Computed values

| formula | case | method | remark | result |
|---|---|---|---|---|
| SiO$_{2}$/Si$_{0.75}$Ge$_{0.25}$(001) interface with the Si$_{0.75}$Ge$_{0.25}$ strained to Si | Si dangling bond (backed by two Si and one Ge, a centre of the Pb family) with added OH near the interface, 0.9 Å from interface 1 on the Si$_{0.75}$Ge$_{0.25}$ side | HISS | one site in one model; the site was built around H, so may be tight; a lower structure may be missing; includes a wider rearrangement of the stack; not checked against measurements | OH binding energy (positive = bound) vs. the free radical, charge state 0 before and after 5.05 eV; E$_{b}$ (positive = bound) vs. free OH radical, E$_{F}$ = E$_{VBM}$ of Si$_{0.75}$Ge$_{0.25}$ 5.05 eV; binding energy (positive if bound) relative to a free OH radical, Fermi level at mid-gap of Si$_{0.75}$Ge$_{0.25}$ 5.05 eV; binding energy (positive if bound) relative to a free OH radical, Fermi level at the CBM of Si$_{0.75}$Ge$_{0.25}$ 4.76 eV |
| Si dangling bond (backed by three C) with added OH near the interface of Al2O3 on 4H-SiC(0001) | 0.9 Å deep in 4H-SiC, interface 1, Si-face (0001) 4H-SiC/Al$_{2}$O$_{3}$ | r²SCAN | one site in one model; the site was built around H, so may be tight; a lower structure may be missing; the passivant also bonds to other atoms; its depth differs with its charge; not checked against measurements | OH binding energy (positive = bound) vs. the free radical, charge state 0 before and after 5.09 eV; binding energy (positive if bound) relative to a free OH radical (Fermi level at the VBM of 4H-SiC) 3.94 eV; binding energy (positive if bound) relative to a free OH radical (Fermi level at mid-gap of 4H-SiC) 5.09 eV; binding energy (positive if bound) relative to a free OH radical (Fermi level at the CBM of 4H-SiC) 4.61 eV |
| Ga dangling bond (backed by three As) with added OH near the interface of HfO2 on GaAs(110) | 0.9 Å deep in GaAs from interface 2, the bottom (110) face of GaAs in contact with HfO$_{2}$ | r²SCAN | one site in one model; the site was built around H, so may be tight; a lower structure may be missing; the passivant also bonds to other atoms; not checked against measurements | OH binding energy (positive = bound) vs. the free radical, charge state 0 before and after 4.55 eV; E$_{b}$ (positive = bound) vs. free OH radical, E$_{F}$ = E$_{VBM}$ of GaAs 3.74 eV; binding energy (positive if bound) relative to a free OH radical, Fermi level at mid-gap of GaAs 4.16 eV; binding energy (positive if bound) relative to a free OH radical, Fermi level at the CBM of GaAs 4.55 eV |
| •Ge(Ge)_3 with added OH near the interface between GeO$_{2}$ and Ge(001) | d$_{int}$ = 0.8 Å (in Ge, from interface #1) | HISS | one site in one model; the site was built around H, so may be tight; a lower structure may be missing; not checked against measurements | OH binding energy (positive = bound) vs. the free radical, charge state 0 before and after 3.54 eV; binding energy (positive if bound) relative to a free OH radical, Fermi level at the VBM of Ge 3.54 eV; E$_{bind}$ (gas-phase OH radical reference, >0 = bound), E$_{F}$ at midgap of Ge 3.39 eV; ΔE$_{b}$ (positive if bound) vs. free •OH, E$_{F}$ = E$_{c}$ of Ge 2.93 eV |
| Ga dangling bond with three N back-bonds and added OH near the SiO$_{2}$ interface on the polar faces of GaN | distance from interface 1 0.7 Å, within GaN, (0001) Ga-face in contact with SiO$_{2}$ | HSE | one site in one model; the site was built around H, so may be tight; a lower structure may be missing; the passivant also bonds to other atoms; its depth differs with its charge; not checked against measurements | E$_{b}$ (positive = bound) vs. free OH radical, E$_{F}$ = E$_{VBM}$ of GaN 1.51 eV; binding energy (positive if bound) relative to a free OH radical, Fermi level at mid-gap of GaN 3.11 eV |